Computed values

La5Mo2O12 (#5) / r2SCAN+U / K0 136 GPa
Bi2MgO4 (C2/m) / r2SCAN / K0 59 GPa
YAu (#63) / r2SCAN / K0 90 GPa
Tl2BiSbTe4 (#10) / r2SCAN+rVV10 / K0 35 GPa